F-43m BeTe(110) on P-4m2 InGaP2(100) [zincblende (110)], fit 3 was studied in r2SCAN+rVV10 with dielectric-dependent hybrid r2SCAN band edges (remark: this method missed its lab check), where its Ev(BeTe) - Ev(InGaP2) equals -0.08 eV and its Ec(BeTe) - Ec(InGaP2) equals 0.74 eV.

I-42d AgGaSe2(110) on I-42d CdSiAs2(110), fit 3 was studied in r2SCAN+rVV10 with dielectric-dependent hybrid r2SCAN band edges (remark: this method missed its lab check), where its Ev(AgGaSe2) - Ev(CdSiAs2) equals -0.56 eV and its Ec(AgGaSe2) - Ec(CdSiAs2) equals -0.49 eV.

a BeTe (110)/AlInP2 (100) [zincblende (110)] junction, coincidence cell 3 was studied in r2SCAN+rVV10 (remark: this method missed its lab check), where its Ev(BeTe) - Ev(AlInP2) equals 0.27 eV and its Ec(BeTe) - Ec(AlInP2) equals 0.49 eV.

Within r2SCAN+rVV10 with dielectric-dependent hybrid r2SCAN band edges, I-42d ZnGeAs2(100) on I-42d ZnSnP2(100), fit 2 (remark: not checked against measurements) is found to have an Ev(ZnGeAs2) - Ev(ZnSnP2) of 0.44 eV and an Ec(ZnGeAs2) - Ec(ZnSnP2) of -0.37 eV.

Within r2SCAN+rVV10 with HSE06 band edges, P-4m2 InGaSb2(001) [zincblende (100)] on I-42d ZnSnSb2(100), fit 3 (remark: not checked against measurements) is found to have an Ev(InGaSb2) - Ev(ZnSnSb2) of -0.01 eV and an Ec(InGaSb2) - Ec(ZnSnSb2) of -0.26 eV.

Within r2SCAN+rVV10, a GaAs (110)/AlGaAs2 (100) [zincblende (110)] junction, coincidence cell 3 (remark: this method missed its lab check) is found to have an Ev(GaAs) - Ev(AlGaAs2) of 0.25 eV and an Ec(GaAs) - Ec(AlGaAs2) of -0.20 eV. In the lab, the interface of GaAs with Ga0.5Al0.5As shows a valence band offset of 210 meV, or 0.21 eV (in size, deduced from two-dimensional hole gas at modulation-doped heterojunction).

Within r2SCAN+rVV10 with HSE06 band edges, Pnma Sb2S3(101) on P4mm PbTiO3(100) is found to have an Ev(Sb2S3) - Ev(PbTiO3) of 1.01 eV and an Ec(Sb2S3) - Ec(PbTiO3) of -0.06 eV.

Within r2SCAN+rVV10 with HSE06 band edges, an AlInN2 (010) [wurtzite (10-10)]/MgB9N (0001) junction is found to have an Ev(AlInN2) - Ev(MgB9N) of -1.38 eV and an Ec(AlInN2) - Ec(MgB9N) of -1.22 eV.

a LaInO3 (110)/WSe2 (0001) junction was studied in r2SCAN+rVV10 with HSE06 band edges, where its Ev(LaInO3) - Ev(WSe2) equals -1.70 eV and its Ec(LaInO3) - Ec(WSe2) equals 1.23 eV.

an Al2Ge2O7 (100)/Lu2SiO5 (11-1) junction was studied in r2SCAN+rVV10 with HSE06 band edges, where its Ev(Al2Ge2O7) - Ev(Lu2SiO5) equals -1.17 eV and its Ec(Al2Ge2O7) - Ec(Lu2SiO5) equals -2.03 eV.

a Gd3GaO6 (110)/NaHoS2 (0001) junction was studied in r2SCAN+rVV10 with HSE06 band edges (remark: 4f levels left out), where its Ev(Gd3GaO6) - Ev(NaHoS2) equals -1.51 eV and its Ec(Gd3GaO6) - Ec(NaHoS2) equals 0.70 eV.

a tetragonal ZrO2 (101)/Al2TiO5 (010) junction was studied in r2SCAN+rVV10 with HSE06 band edges, where its Ev(ZrO2) - Ev(Al2TiO5) equals -0.01 eV and its Ec(ZrO2) - Ec(Al2TiO5) equals 0.96 eV.

a GaP (110)/XeIF7 (112) junction was studied in r2SCAN+rVV10 with HSE06 band edges, where its Ev(GaP) - Ev(XeIF7) equals 2.99 eV and its Ec(GaP) - Ec(XeIF7) equals 0.51 eV.

a hexagonal GaN (11-20)/CaP (10-10) junction was studied in r2SCAN+rVV10 with HSE06 band edges, where its Ev(GaN) - Ev(CaP) equals -1.67 eV and its Ec(GaN) - Ec(CaP) equals 0.50 eV.

a CdSnP2 (100)/CuBr (100) junction, coincidence cell 2 was studied in HSE06 (remark: not checked against measurements), where its Ev(CdSnP2) - Ev(CuBr) equals 0.58 eV and its Ec(CdSnP2) - Ec(CuBr) equals -0.40 eV.

Within r2SCAN+rVV10 with HSE06 band edges, a Tl2BeF4 (001)/perovskite CaSnO3 (001) junction is found to have an Ev(Tl2BeF4) - Ev(CaSnO3) of -0.02 eV and an Ec(Tl2BeF4) - Ec(CaSnO3) of 0.84 eV.